Simulation summary

Q: What does DFT-r2SCAN give for an In atom (bonded to 5 O; 3.22 Å from the defect) at interstitial H (charge +1; as a hydroxyl; nearest metals In at 2.7 Å, Zn at 2.7 Å, In at 2.8 Å, In at 2.9 Å and In at 3.2 Å) in amorphous In-Zn oxide (In:Zn = 5:1) (remark: not checked against measurements; a learned potential made the glass; includes a lasting rearrangement of the glass; without the cell's charged background, about 0.2 eV higher per unit of positive charge; with the core hole its sign may differ)?
A: The initial-state In 1s binding-energy shift (relative to its element's mean in the defect-free film) is -0.24 eV and the initial-state In 1s binding-energy shift (relative to the same atom without the defect) is -0.20 eV.

Q: What does DFT-r2SCAN give for an In atom (bonded to 6 O; 3.84 Å from the defect) at an O vacancy with one H 3.5 Å away (charge -1; as H on metal; the missing O was bonded to 2 In and 1 Ga; the metals nearest to the vacant site are In at 1.7 Å, In at 1.8 Å, In at 2.1 Å, In at 3.0 Å and In at 3.6 Å) in amorphous In-Ga-Zn oxide (In:Ga:Zn = 4:1:1) (remark: not checked against measurements; a learned potential made the glass; it may ionize in a larger cell; metals trap two of the electrons, and in HSE06 such forms are almost never as stable as charge +1; without the cell's charged background, about 0.2 eV higher per unit of positive charge; with the core hole its sign may differ)?
A: The initial-state In 1s binding-energy shift (relative to its element's mean in the defect-free film) is -0.14 eV and the initial-state In 1s binding-energy shift (relative to the same atom without the defect) is -0.01 eV.

Task: estimate the DFT-r2SCAN result for an In atom (bonded to 6 O; 3.96 Å from the defect) at interstitial H (charge +1; as a hydroxyl; nearest metals In at 2.6 Å, In at 2.6 Å, In at 2.6 Å, In at 2.7 Å and In at 2.8 Å) in amorphous In2O3 (remark: not checked against measurements; a learned potential made the glass; without the cell's charged background, about 0.2 eV higher per unit of positive charge; with the core hole its sign may differ).
Answer: initial-state In 1s binding-energy shift (relative to its element's mean in the defect-free film) -0.55 eV and initial-state In 1s binding-energy shift (relative to the same atom without the defect) 0.01 eV

Q: What does DFT-r2SCAN give for an In atom (bonded to 5 O; 3.22 Å from the defect) at an O vacancy holding two H (charge +2; as one H on metal and a hydroxyl; the missing O was bonded to 3 In and 1 Zn; nearest metals In at 2.1 Å, In at 2.1 Å, In at 2.6 Å, Zn at 2.9 Å and In at 3.2 Å) in amorphous In-Zn oxide (In:Zn = 2:1) (remark: not checked against measurements; a learned potential made the glass; without the cell's charged background, about 0.2 eV higher per unit of positive charge; with the core hole its sign may differ)?
A: The initial-state In 1s binding-energy shift (relative to its element's mean in the defect-free film) is 0.09 eV and the initial-state In 1s binding-energy shift (relative to the same atom without the defect) is 0.07 eV.

Q: What does DFT-r2SCAN give for an In atom (neighbours O at 2.14, 2.17, 2.23, 2.26 and 2.35 Å; H at 1.85 Å; nearest metal Zn at 3.11 Å; 1.85 Å from the defect) at interstitial H (charge -1; as H on metal; nearest metals In at 1.8 Å, In at 2.0 Å, Ga at 3.2 Å, Zn at 3.3 Å and Ga at 3.5 Å) in amorphous In-Ga-Zn oxide (In:Ga:Zn = 3:1:1) (remark: not checked against measurements; a learned potential made the glass; usually not the lowest form at this charge; without the cell's charged background, about 0.2 eV higher per unit of positive charge; with the core hole its sign may differ)?
A: The initial-state In 1s binding-energy shift (relative to its element's mean in the defect-free film) is 0.08 eV and the initial-state In 1s binding-energy shift (relative to the same atom without the defect) is -0.07 eV.

Q: What does DFT-r2SCAN give for an In atom (bonded to 5 O; to 6 O without the defect; 2.44 Å from the defect) at an O vacancy (charge 0; the missing O was bonded to 1 In, 1 Ga and 2 Zn; nearest metals Ga at 1.3 Å, Zn at 1.8 Å, Zn at 1.9 Å, In at 2.4 Å and In at 3.3 Å) in amorphous oxide with a metal composition of In:Ga:Zn = 2:3:1 (remark: not checked against measurements; a learned potential made the glass; with the core hole its sign may differ)?
A: The initial-state In 1s binding-energy shift (relative to its element's mean in the defect-free film) is 0.36 eV and the initial-state In 1s binding-energy shift (relative to the same atom without the defect) is -0.11 eV.

Q: What does DFT-r2SCAN give for an In atom (bonded to 6 O; 3.98 Å from the defect) at an O vacancy holding one H (charge +1; as H on metal; the missing O was bonded to 4 In; nearest metals In at 2.1 Å, In at 2.1 Å, In at 2.4 Å, In at 2.5 Å and Ga at 3.4 Å) in amorphous indium gallium oxide with an atomic In:Ga ratio of 2:1 (remark: not checked against measurements; a learned potential made the glass; without the cell's charged background, about 0.2 eV higher per unit of positive charge; with the core hole its sign may differ)?
A: The initial-state In 1s binding-energy shift (relative to its element's mean in the defect-free film) is -0.13 eV and the initial-state In 1s binding-energy shift (relative to the same atom without the defect) is 0.15 eV.

Task: estimate the DFT-r2SCAN result for an In atom (bonded to 6 O; 3.74 Å from the defect) at an O vacancy with one H 2.6 Å away (charge -1; as H on metal; the missing O was bonded to 3 In and 1 Zn; the metals nearest to the vacant site are In at 1.8 Å, Zn at 2.3 Å, In at 2.3 Å, In at 2.6 Å and Zn at 2.8 Å) in amorphous oxide with a metal composition of In:Ga:Zn = 2:1:3 (remark: not checked against measurements; a learned potential made the glass; it may ionize in a larger cell; metals trap two of the electrons, and in HSE06 such forms are almost never as stable as charge +1; without the cell's charged background, about 0.2 eV higher per unit of positive charge; with the core hole its sign may differ).
Answer: initial-state In 1s binding-energy shift (relative to its element's mean in the defect-free film) -0.29 eV and initial-state In 1s binding-energy shift (relative to the same atom without the defect) -0.41 eV

Task: estimate the DFT-r2SCAN result for an In atom (bonded to 4 O; to 5 O without the defect; 3.87 Å from the defect) at an O vacancy (charge +2; the missing O was bonded to 1 In and 2 Ga; nearest metals Ga at 2.1 Å, In at 2.3 Å, Ga at 2.4 Å, Ga at 3.0 Å and In at 3.5 Å) in amorphous indium gallium oxide with an atomic In:Ga ratio of 1:1 (remark: not checked against measurements; a learned potential made the glass; without the cell's charged background, about 0.2 eV higher per unit of positive charge; with the core hole its sign may differ).
Answer: initial-state In 1s binding-energy shift (relative to its element's mean in the defect-free film) 0.23 eV and initial-state In 1s binding-energy shift (relative to the same atom without the defect) 0.07 eV

Task: estimate the DFT-r2SCAN result for an In atom (bonded to 5 O; 3.11 Å from the defect) at an O vacancy holding one H (charge +1; as H on metal; the missing O was bonded to 3 In; nearest metals In at 1.9 Å, In at 2.1 Å, In at 2.3 Å, In at 3.1 Å and Ga at 3.3 Å) in amorphous oxide with a metal composition of In:Ga:Zn = 2:1:1 (remark: not checked against measurements; a learned potential made the glass; without the cell's charged background, about 0.2 eV higher per unit of positive charge; with the core hole its sign may differ).
Answer: initial-state In 1s binding-energy shift (relative to its element's mean in the defect-free film) 0.37 eV and initial-state In 1s binding-energy shift (relative to the same atom without the defect) 0.34 eV

Q: What does DFT-r2SCAN give for an In atom (neighbours O at 2.10, 2.11, 2.12, 2.15 and 2.17 Å; nearest metal Zn at 3.09 Å; 2.48 Å from the defect) at an O vacancy (charge +2; the missing O was bonded to 3 In and 1 Zn; nearest metals In at 2.0 Å, Zn at 2.2 Å, In at 2.4 Å, In at 2.5 Å and In at 3.5 Å) in amorphous indium zinc oxide with an atomic In:Zn ratio of 1:1 (remark: not checked against measurements; a learned potential made the glass; without the cell's charged background, about 0.2 eV higher per unit of positive charge; with the core hole its sign may differ)?
A: The initial-state In 1s binding-energy shift (relative to its element's mean in the defect-free film) is 0.40 eV and the initial-state In 1s binding-energy shift (relative to the same atom without the defect) is 0.31 eV.

Task: estimate the DFT-r2SCAN result for an In atom (with a share of the trapped electrons; neighbours O at 2.17, 2.28, 2.29 and 2.44 Å; H at 2.02 Å; nearest metal In at 2.80 Å; 2.02 Å from the defect) at an O vacancy with one H 3.6 Å away (charge -1; as H on metal; the missing O was bonded to 2 In and 2 Zn; the metals nearest to the vacant site are In at 1.8 Å, In at 2.1 Å, Zn at 2.3 Å, Zn at 2.4 Å and In at 3.5 Å) in amorphous oxide with a metal composition of In:Ga:Zn = 1:1:4 (remark: not checked against measurements; a learned potential made the glass; it may ionize in a larger cell; metals trap two of the electrons, and in HSE06 such forms are almost never as stable as charge +1; without the cell's charged background, about 0.2 eV higher per unit of positive charge; with the core hole its sign may differ).
Answer: initial-state In 1s binding-energy shift (relative to its element's mean in the defect-free film) -0.01 eV and initial-state In 1s binding-energy shift (relative to the same atom without the defect) 0.30 eV

Q: What does DFT-r2SCAN give for an In atom (bonded to 5 O; 3.42 Å from the defect) at interstitial H (charge -1; as a hydroxyl; nearest metals Ga at 2.2 Å, In at 2.6 Å, Ga at 2.8 Å, Ga at 2.8 Å and Ga at 3.1 Å) in amorphous indium gallium oxide with an atomic In:Ga ratio of 1:5 (remark: not checked against measurements; a learned potential made the glass; metals trap two of the electrons, and in HSE06 such forms are almost never as stable as charge +1; includes a lasting rearrangement of the glass; without the cell's charged background, about 0.2 eV higher per unit of positive charge; with the core hole its sign may differ)?
A: The initial-state In 1s binding-energy shift (relative to its element's mean in the defect-free film) is 0.20 eV and the initial-state In 1s binding-energy shift (relative to the same atom without the defect) is 0.60 eV.

Task: estimate the DFT-r2SCAN result for an In atom (with a share of the trapped electrons; neighbours O at 2.03, 2.17 and 2.18 Å; nearest metal Zn at 2.51 Å; 3.35 Å from the defect) at interstitial H (charge -1; as a hydroxyl; nearest metals Zn at 2.5 Å, Zn at 2.6 Å, Zn at 2.7 Å, Zn at 2.7 Å and In at 2.9 Å) in amorphous indium zinc oxide with an atomic In:Zn ratio of 1:3 (remark: not checked against measurements; a learned potential made the glass; it may ionize in a larger cell; metals trap two of the electrons, and in HSE06 such forms are almost never as stable as charge +1; includes a lasting rearrangement of the glass; without the cell's charged background, about 0.2 eV higher per unit of positive charge; with the core hole its sign may differ).
Answer: initial-state In 1s binding-energy shift (relative to its element's mean in the defect-free film) 0.08 eV and initial-state In 1s binding-energy shift (relative to the same atom without the defect) -0.17 eV

Q: What does DFT-r2SCAN give for an In atom (bonded to 6 O; 3.92 Å from the defect) at an O vacancy holding two H (charge +2; as one H on metal and a hydroxyl; the missing O was bonded to 4 Zn; nearest metals Zn at 1.9 Å, Zn at 1.9 Å, Zn at 2.0 Å, Zn at 2.0 Å and Ga at 3.6 Å) in amorphous oxide with a metal composition of In:Ga:Zn = 5:1:6 (remark: not checked against measurements; a learned potential made the glass; without the cell's charged background, about 0.2 eV higher per unit of positive charge; with the core hole its sign may differ)?
A: The initial-state In 1s binding-energy shift (relative to its element's mean in the defect-free film) is 0.57 eV and the initial-state In 1s binding-energy shift (relative to the same atom without the defect) is 0.14 eV.

Q: What does DFT-r2SCAN give for an In atom (bonded to 6 O; 2.41 Å from the defect) at interstitial H (charge +1; as a hydroxyl; nearest metals In at 2.4 Å, In at 2.4 Å, In at 2.8 Å, In at 2.9 Å and In at 2.9 Å) in amorphous indium gallium oxide with an atomic In:Ga ratio of 3:1 (remark: not checked against measurements; a learned potential made the glass; without the cell's charged background, about 0.2 eV higher per unit of positive charge; with the core hole its sign may differ)?
A: The initial-state In 1s binding-energy shift (relative to its element's mean in the defect-free film) is 0.33 eV and the initial-state In 1s binding-energy shift (relative to the same atom without the defect) is -0.06 eV.